| Crystal | Space group | System | Functional | Remark | Specific surface energy [J m-2] |
|---|---|---|---|---|---|
| ReMnB4 (101) | Pmmn, orthorhombic | - | DFT-r2SCAN | - | 2.96 |
| HgBe3Te4 (110) | I-42m, tetragonal | - | r2SCAN+rVV10 | - | 0.46 |
| Ag3Mg2In3S8 (12-32) | R-3m, rhombohedral | - | DFT-r2SCAN | - | 0.49 |
| Tl2HgCdO4 (210) | P4/mmm, tetragonal | - | DFT-r2SCAN | perhaps lowered by a distortion | 0.05 |
| TiGeO4 | P2/c | (11-1) surface | DFT-r2SCAN | - | 0.99 |
| CaAlTiN3 (100) | P21, monoclinic | - | DFT-r2SCAN | - | 1.62 |
| BaBiFeTiO6 (111) | Pmc21, orthorhombic | - | r2SCAN+U | perhaps lowered by a distortion | 1.07 |
| Ba4Cu3Si20 (100) | Pm-3n, cubic | - | DFT-r2SCAN | - | 1.04 |
| CsGaSCl2 (101) | Immm, orthorhombic | - | DFT-r2SCAN | - | 0.05 |
| Ac2Si2O7 (10-1) | P21/c, monoclinic | - | DFT-r2SCAN | - | 0.70 |
| Sc2Ti2MoIn (103) | P4/mmm, tetragonal | - | DFT-PBEsol | - | 1.67 |
| Sn3SeS2 (031) | Pnma, orthorhombic | - | r2SCAN+rVV10 | - | 0.39 |